{"compound": "WOF4* → WF4* + O* step on Si-terminated t-WSi2(112) at a N(CH3)2 precoverage of 3.2 nm⁻²", "system": "1.24 nm² surface supercell", "method": "RPBE//rev-vdW-DF2", "remark": "the barrier may be too high, as the path starts above the reactants' lowest state; the surface itself rearranges; a lower path, on which other bonds change too, may exist; only an estimate, as no saddle converged; the clean surface's value is doubtful; further bonds break past the saddle", "ΔΔE_TS (covered − clean, each vs. gas phase) [eV]": 0.15}
{"compound": "reaction Al(Me-amd)I2* → Al(Me-amd)I* + I* on Al-terminated NiAl(100)", "system": "Me-amd: N,N'-dimethylacetamidinate", "method": "RPBE//rev-vdW-DF2", "remark": "this method puts whole depositions too far uphill; a bond is so stretched that an adsorbate may be little more than its pieces", "energy of reaction with all species adsorbed separately [eV]": -0.62}
{"compound": "Mo3Si", "space_group": "Pm-3n", "system": "In on Si's site", "method": "r2SCAN", "net Bader charge of indium [e]": -0.19, "atomic magnetic moment of indium [μ_B]": 0, "relaxation volume ΔV_rel [Å3]": 7.7, "shortest In-Mo interatomic distance [Å]": 2.80}
{"compound": "oxidation of the Si–Ge bond in the SiGe cluster model Si(GeH3)2(OH)-GeH3 by H2SO5 in aqueous solution", "system": "3 extra explicit H2O, preassociated etchant at 1 mol/L, multistep oxidation", "method": "r2SCAN-D4/SMD//B3LYP-D4", "remark": "this method missed its lab check; the change with temperature is unreliable; ωB97M-V's barriers for Ge and SiGe are far above those from measured etch rates", "log10 of the pseudo-first-order Eyring rate constant per bond in s⁻¹ at 80 °C and 1 mol/L preassociated etchant": -0.1, "log10 of the pseudo-first-order Eyring rate constant per bond in s⁻¹ at 130 °C and 1 mol/L preassociated etchant": 0.4}
{"compound": "near-interface dangling-bond defect on a Si atom bonded to three O atoms, in SiO2 on the polar (0001)/(000-1) surfaces of 4H-SiC", "system": "4.6 Å into the amorphous SiO2 from interface 1, the Si face, (0001), of 4H-SiC against SiO2, total charge 0, reaction: Si-H + H2S → Si-SH + H2", "method": "HISS + transition-state theory with a kT/h prefactor", "remark": "one path at one site in one model; an end point may not be fully relaxed; not checked against measurements", "log10 of the ZPE-corrected forward rate constant in s⁻¹ at 125 °C": -14.3, "log10 of the ZPE-corrected forward rate constant in s⁻¹ at 400 °C": -2.9}
{"compound": "Si(100)-(2×1) with the dangling bond of every dimer atom saturated by one F", "system": "Zr atom (bonded to 4 N, and to F of the surface) of intact adsorbed Zr(NMe2)4, coverage = 0.85/nm2", "method": "PBEsol ΔSCF on r2SCAN+rVV10 geometries", "remark": "its lab check passed, but had no case like this; its calibration, in a metal, may not carry over; at best metastable, as a reacted form is lower; less sure for a transition metal in a compound", "Zr 3d5/2 BE (vs. E_vac of the adsorbate-free surface, one-point calibration to experiment) [eV]": 186.11}
{"compound": "amorphous mixed oxide of indium, gallium and zinc in the atomic proportions 1:3:2", "system": "O atom (neighbours Ga at 1.84 Å (which has 4 O), Zn at 1.98 Å (4 O), Ga at 2.01 Å (5 O), Zn at 2.16 Å (5 O)), pristine, quenched model 6", "method": "r2SCAN", "remark": "not checked against measurements; a learned potential made the glass", "initial-state O 1s core-level shift (CLS) from the mean O binding energy in the defect-free film [eV]": 0.50}
{"compound": "dissociation of adsorbed HF into adsorbed F and H on Rh(100)", "method": "harmonic transition-state theory on RPBE//rev-vdW-DF2", "log10 kf(200 °C) in s⁻¹": 6.3, "log10 kf(300 °C) in s⁻¹": 7.2, "log10 kf(400 °C) in s⁻¹": 7.8, "base-10 logarithm of the per-site reverse rate constant in s⁻¹ at 300 °C and unit coverages": 6.7, "log₁₀ of the surface reaction probability per collision from the gas phase at 300 °C": -6.0}
{"compound": "amorphous InGaO_x (In/Ga = 3/1)", "system": "Ga atom (bonded to 4 O; 3.65 Å from the defect) at an O vacancy holding one H (charge -1; as H on metal; the missing O was bonded to 2 In and 2 Ga; nearest metals Ga at 1.8 Å, In at 2.3 Å, In at 2.6 Å, Ga at 3.4 Å and Ga at 3.5 Å)", "method": "r2SCAN", "remark": "such values missed their lab check; a learned potential made the glass; the structure isn't a minimum in HSE06; it may ionize in a larger cell; metals trap two of the electrons, and in HSE06 such forms are almost never as stable as charge +1; includes a lasting rearrangement of the glass", "NQCC C_Q for Ga-71 [MHz]": 21.8, "η (EFG)": 0.48}
{"compound": "WCl6 + H → WCl5 + HCl reaction with all species adsorbed on W(110)", "method": "r2SCAN+rVV10//rev-vdW-DF2", "remark": "this method puts whole depositions too far uphill", "energy of reaction with all species adsorbed separately [eV]": -1.48}
{"compound": "gas-phase dissociation Si(OH)(OMe)3 → Si(OH)(OMe)2 + OCH3", "method": "CCSD(T)//ωB97X-D3(BJ)", "remark": "not checked against measurements", "bond strength (BDE, 0 K) [eV]": 5.42}
{"compound": "rutile GeO2", "system": "complex formed by a Si dopant on a Ge site and a N dopant on an O site, charge 0, spin 1/2, about C2v symmetry, nucleus: N with 1 Si at 1.89 Å and 2 Ge at 1.93 Å, part of the defect and with the most spin", "method": "PBEsol on HSE06 geometries", "¹⁴N Fermi contact hyperfine constant [MHz]": 23.9, "axial part b of the ¹⁴N hyperfine interaction (A∥ = a_iso + 2b) [MHz]": 37.3, "CQ(¹⁴N) [MHz]": 3.07, "net unpaired spin inside the atomic Voronoi polyhedron [electrons]": 0.791}
{"compound": "surface reaction SiH2Cl2(ads) → SiHCl2(ads) + H(ads) on Co/Si-terminated CoSi(100) initially covered with CH2CHCH2 at 3.4 per nm²", "system": "1.17 nm² surface supercell", "method": "r2SCAN+rVV10//rev-vdW-DF2", "remark": "not checked against measurements; the layer rearranges into a higher form than its reference, and a lower one may exist; an adsorbed state may be short-lived; it may split as it lands; the slab's lower magnetic state isn't used", "energy of reaction with all species adsorbed separately [eV]": -0.17}
{"compound": "TaSi2", "space_group": "P6222", "system": "H trapped at a vacancy of Ta, H coordinated by 2 Si and 1 Ta, vacancy formation energy included, H referenced to H2 gas and removed Ta to elemental Ta", "method": "RPBE on rescaled r2SCAN geometries", "remark": "not checked against measurements", "solution energy E_sol excluding zero-point energy [eV]": 3.56, "solution energy including r2SCAN zero-point energy [eV]": 3.61}
{"compound": "TiSi2", "space_group": "Cmcm", "system": "vacancy-assisted Fe migration, substituting for Ti, with an Ti vacancy partner, cell setting a < c < b, rich conditions bounded by the elemental phases or by spontaneous vacancy formation, other compounds neglected", "method": "RPBE on r2SCAN geometries", "remark": "the same calculation in r2SCAN missed its lab check; an upper bound; diffusion in real samples may be far faster", "Ea for diffusion, equilibrium cv, Ti-rich [eV]": 5.99, "Ea for diffusion, equilibrium cv, Si-rich [eV]": 4.62}
{"compound": "amorphous SiO2 with a surface concentration of 1.4 free –OH sites/nm²", "system": "etch step (*O)3SiF + HF(g) → (*O)2SiF2 + *OH (HF breaking the Si-O back bond, with a neighbouring group of the surface as the proton's relay), site: Si, initial bonds: F 1.58 Å, O 1.62 Å, O 1.64 Å, O 1.66 Å, bond broken: 1.62 Å, cell area: 1.45 nm²", "method": "rev-vdW-DF2//r2SCAN+rVV10", "remark": "not checked against measurements; one patch of a glass that a learned potential made; one site of one small amorphous model; the surface is metastable, as it has a lower form", "net energy change from non-interacting reactants to product at the preferred site among those tested [eV]": -1.69}
{"compound": "amorphous In-Zn oxide (In:Zn = 1:3)", "system": "O atom (bonded to 1 In and 3 Zn; 3.94 Å from the defect) at interstitial H (charge -1; as a hydroxyl; nearest metals Zn at 2.5 Å, Zn at 2.6 Å, Zn at 2.7 Å, Zn at 2.7 Å and Zn at 2.8 Å)", "method": "LAK on r2SCAN geometries", "remark": "such values missed their lab check; a learned potential made the glass; it may ionize in a larger cell; metals trap two of the electrons, and in HSE06 such forms are almost never as stable as charge +1; includes a lasting rearrangement of the glass", "¹⁷O quadrupole coupling constant (C_Q) [MHz]": -1.37}
{"compound": "MgZnSe2", "space_group": "P-4m2", "system": "Cu interstitial, chemically ordered alloy", "method": "DD-RSH-CAM", "shortest Cu–Se separation, defect charge +2 [Å]": 2.42, "shortest Cu–Se separation, defect charge +1 [Å]": 2.48, "shortest Cu–Se separation, defect charge -1 [Å]": 2.36}
{"compound": "amorphous InZnO_x (In/Zn = 5/1)", "system": "hydroxyl's O at interstitial H (charge +1)", "method": "r2SCAN with half a core hole", "remark": "such values missed their lab check; a learned potential made the glass; some sites include a lasting rearrangement of the glass", "28-site average of the O K-shell photoabsorption threshold Eth (0.25 Mb crossing, 1 eV smearing, calibrated to the experimental ZnO peak position) [eV]": 533.17, "minimum O K-edge absorption onset over 28 sites (cross-section threshold 0.25 Mb, 1 eV broadening, calibrated to the measured ZnO peak) [eV]": 532.57, "upper end of the range of oxygen K-edge onsets across 28 sites (defined at 0.25 Mb, 1 eV spectral broadening, energy axis calibrated with the measured ZnO peak) [eV]": 533.87, "variability (1 SD) of the O K-edge absorption threshold across 28 sites [eV]": 0.34, "mean O K-edge onset energy of the 6 sites coordinated by 2 In and 1 Zn (at a cross section of 0.25 Mb, 1 eV broadening, aligned to the experimental ZnO peak) [eV]": 533.38, "onset energy E_onset of the O K absorption edge at 0.25 Mb (average of the 17 sites with a first coordination shell of 3 In, 1 eV broadening, calibrated against the measured ZnO peak) [eV]": 533.11}
{"compound": "zinc-blende CdS", "space_group": "F-43m", "system": "Bi on S's site", "method": "r2SCAN with HSE06 band edges", "remark": "such peaks were too low in GaN; this method missed its lab check on levels", "free-to-bound emission peak (radiative hole capture, initial q = -1) [eV]": 1.25}
{"compound": "δ-ZnCl2(100)", "system": "ligand transfer Cl* + Sn(acac)2 → acac* + SnCl(acac), which hands acac to a top Zn atom (originally bonded to 4 Cl), 1.82 nm² cell", "method": "r2SCAN+rVV10", "remark": "this method missed its lab check on barriers; a lower path may exist; includes a rearrangement after desorption; no saddle was found", "Ea,overall (largest rise from any state to a later one, incl. desorption) [eV]": 1.09}
{"compound": "interstitial hydrogen in amorphous indium tin zinc oxide (In:Sn:Zn = 4:1:1)", "system": "total charge -1, r(In–H) = 1.72 Å, r(H···O) = 2.32 Å to the nearest O", "method": "r2SCAN", "remark": "a learned potential made the glass; this method's wavenumbers just missed their lab check", "wavenumber of the stiffest harmonic H mode [1/cm]": 1716, "q_Bader(H) [e]": -0.33}
{"compound": "clean InAs(110)", "system": "etch step *AsH2 + *AsH → *As + AsH3(g) (AsH3 forming from AsH2 and a neighbouring AsH; once the site has reacted with 3 HBr), surface unit cell of 1.57 nm²", "method": "r2SCAN+rVV10", "remark": "not checked against measurements; other bonds change too; the initial surface may have a lower form", "E_rxn to the separated products, best site found [eV]": 0.41}
{"compound": "amorphous mixed oxide of indium, gallium and zinc in the atomic proportions 5:1:3", "system": "In atom (bonded to 6 O; 3.92 Å from the defect) at an O vacancy holding two H (charge 0; as two H on metals; the missing O was bonded to 2 In and 2 Zn; nearest metals In at 2.1 Å, Zn at 2.3 Å, In at 2.4 Å, Zn at 2.6 Å and Zn at 3.7 Å)", "method": "HSE06 on r2SCAN geometries", "remark": "such values missed their lab check, which had only other elements; a learned potential made the glass", "C_Q (e²qQ/h) of ¹¹⁵In [MHz]": 120}
{"compound": "elementary step CHCOH* → CHCO* + H* at the Al/Ru-terminated (110) surface of RuAl", "method": "RPBE//rev-vdW-DF2", "remark": "not checked against measurements", "energy of reaction with all species adsorbed separately [eV]": -0.28}
{"compound": "OH-terminated α-Al2O3(0001) with 15.3 bridging OH nm⁻²", "system": "band of the rock of CH3 bonded to Si (mixed with the antisymmetric Si-C stretch of CH3 bonded to Si; the 3rd highest in wavenumber of 3 such; 2 modes per cell) at the reacting site before the step O-SiMe3* + Al2Me6 → O-Al2Me5* + SiMe4 (earlier: SiMe3(NMe2) binds at O-H and loses NMe2 as HNMe2), 1.4 nm² supercell", "method": "rev-vdW-DF2", "remark": "such values missed their lab check in r2SCAN+rVV10", "intensity-weighted ⟨ν̃_harm⟩ [1/cm]": 647}
{"compound": "clean cubic TaN(100) in a distorted geometry", "system": "Cl atom (bonded to W) of intact adsorbed WCl5, coverage = 0.65/nm2", "method": "RPBE ΔSCF on r2SCAN+rVV10 geometries", "remark": "its lab check passed, but had no case like this; the thin slab distorts; the surface is metastable, as it has a lower form; the slab is probably too thin, so it may be 0.4 eV off", "Cl 2p3/2 binding energy (referenced to the Fermi level, calibrated to one measured line) [eV]": 197.75}
{"compound": "Si on Ir's site in amorphous Ir45Ta55", "system": "mean over sites", "method": "RPBE on r2SCAN geometries", "remark": "not checked against measurements; a learned potential made the glass; only 2 sites gave a value", "energy of substitution with Si and Ir chemical potentials taken from the bulk elements [eV]": 0.27}
{"compound": "amorphous mixed oxide of indium, gallium and zinc in the atomic proportions 3:1:1", "system": "In atom (bonded to 6 O at 2.15 to 2.41 Å), pristine, quenched model 7", "method": "r2SCAN with semicore states", "remark": "such values missed their lab check, which had only other elements; a learned potential made the glass", "C_Q (e²qQ/h) of ¹¹⁵In [MHz]": 219}
{"compound": "rutile TiO2", "system": "Pt dopant on a Ti site, net charge +2, spin quantum number 1, approx. C1 local symmetry", "method": "DD-PBE0 on HSE06 geometries", "net spin magnetization summed over all O sites [electrons]": 1.57, "net spin magnetization summed over all Pt sites [electrons]": 0.52, "net spin magnetization summed over all Ti sites [electrons]": -0.09}
{"compound": "SiH3Cl* → SiH2Cl* + H* step on Si-terminated t-MoSi2(112) at a PF3 precoverage of 4.0 nm⁻²", "system": "1.24 nm² surface supercell", "method": "optB88-vdW//rev-vdW-DF2", "remark": "the same calculation in rev-vdW-DF2 missed its lab check on clean surfaces' barriers; the layer has a lower arrangement that the search missed; the search may have missed a lower arrangement of the layer", "transition-state energy relative to the gas-phase reactant [eV]": -0.03, "ΔΔE_TS (covered − clean, each vs. gas phase) [eV]": -0.05}
{"compound": "amorphous GaZnO_x (Ga/Zn = 5/1)", "system": "O atom (bonded to 2 Ga and 1 Zn at 1.81 to 1.99 Å), pristine, quenched model 6", "method": "LAK on r2SCAN geometries", "remark": "such values missed their lab check; a learned potential made the glass; the sign means little, as η is near 1", "¹⁷O quadrupole coupling constant (C_Q) [MHz]": -4.49}